DFT results

With HSE06, we obtain for In substituting for Sn (site 1 of 2) in MgZnSn4O10 in Amm2 (1 in 12) (remark: doubtful) a net spin magnetisation per cell of 1 μ_B.
With PBEsol, we obtain for In₂Sc₂Cd₂O₇N in Pm (intermediate pair) a net spin magnetisation per cell of 2 μ_B, a largest local magnetic moment (spin contribution) of 0.542 μ_B and a pair binding energy (negative = bound) of 0.110 eV.
With r²SCAN+rVV10, we obtain for a neutral Al monovacancy (V_Al) (site 1 of 2) in ordered Al₁.₅Ga₀.₅O₃ in R-3 (supercell size: 40 atoms) a net spin magnetisation per cell of 3 μ_B and a largest local magnetic moment (spin contribution) of 0.296 μ_B.
With PBEsol, we obtain for a neutral Si monovacancy (V_Si) in willemite-II Si₃N₄ in I-43d (supercell size: 28 atoms) a net spin magnetisation per cell of 4 μ_B and a largest local magnetic moment (spin contribution) of 0.435 μ_B.
With PBEsol, we obtain for a Ta-for-Sn substitution (Ta_Sn) in ordered Sn₀.₅Si₀.₅O₂ in P2₁ (substitution level 1/4) a net spin magnetisation per cell of 0.925 μ_B and a largest local magnetic moment (spin contribution) of 0.254 μ_B.
With PBE, we obtain for a neutral As monovacancy (V_As) (site 2 of 5) in Ga₃Al₃As₅Sb in P3m1 (supercell size: 36 atoms) (remark: doubtful: the moment doesn't fit the electron count, so bands are partly filled on this k-mesh) a net spin magnetisation per cell of 0.641 μ_B and a largest local magnetic moment (spin contribution) of 0.040 μ_B.
With PBE, we obtain for Ta substituting for Zr in Pb2ZrTiO6 in Pmm2 (1 in 4) (remark: doubtful) a net spin magnetisation per cell of 0.111 μ_B and a largest local magnetic moment (spin contribution) of 0.018 μ_B.
Calculations on a neutral Zn monovacancy (V_Zn) in ZnGeN₂ in R-3m (supercell size: 28 atoms) with r²SCAN+rVV10 (remark: doubtful: the moment doesn't fit the electron count, so bands are partly filled on this k-mesh) yield a net spin magnetisation per cell of 0.941 μ_B and a largest local magnetic moment (spin contribution) of 0.056 μ_B.
Calculations on a P-for-O substitution (P_O) (6-fold site) in Mg₂H₂O₃ in P-3m1 (substitution level 1/12) with PBEsol+D3(BJ) (remark: doubtful) yield a net spin magnetisation per cell of 0.000 μ_B and a largest local magnetic moment (spin contribution) of 0.000 μ_B.
With PBEsol, we obtain for Y substituting for Hf in HfO2 in P42/nmc (1 in 8) a net spin magnetisation per cell of 0.986 μ_B and a largest local magnetic moment (spin contribution) of 0.067 μ_B.
With PBE+D3(BJ), we obtain for a Cd-for-In substitution (Cd_In) (site 2 of 3) in ordered In₀.₇₅Ga₀.₂₅Te in P3m1 (substitution level 1/12) (remark: doubtful) a net spin magnetisation per cell of 0.489 μ_B and a largest local magnetic moment (spin contribution) of 0.019 μ_B.
Calculations on a neutral La vacancy in LaSi2TaO8 in I-4m2 (48-atom cell) with PBEsol yield a net spin magnetisation per cell of 2.99 μ_B and a largest local magnetic moment (spin contribution) of 0.175 μ_B.
Calculations on a neutral Al monovacancy (V_Al) (next to 1 As and 3 P) in ordered AlP₀.₅As₀.₅ in P3m1 (supercell size: 36 atoms) with HSEsol (remark: doubtful) yield a net spin magnetisation per cell of 3 μ_B.
Calculations on a neutral Al-on-Ru antisite in RuAl2 in I4/mmm (27-atom cell) with HSE06 (remark: doubtful: the run may have ended in a false, metastable or unconverged electronic or spin state) yield a net spin magnetisation per cell of 0.181 μ_B and a largest local magnetic moment (spin contribution) of 0.036 μ_B.
With PW91, we obtain for a neutral F monovacancy (V_F) in cubic perovskite KMgF₃ (supercell size: 40 atoms) (remark: doubtful) a net spin magnetisation per cell of 0.000 μ_B and a largest local magnetic moment (spin contribution) of 0.000 μ_B.
With RPBE, we obtain for an As-for-Se substitution (As_Se) in ordered CdS₀.₅Se₀.₅ in P3m1 (doped with 11.1% arsenic and biaxially strained by -2.4% in the (0001) plane) (remark: doubtful: the moment doesn't fit the electron count, so bands are partly filled on this k-mesh) a net spin magnetisation per cell of 0.748 μ_B and a largest local magnetic moment (spin contribution) of 0.277 μ_B.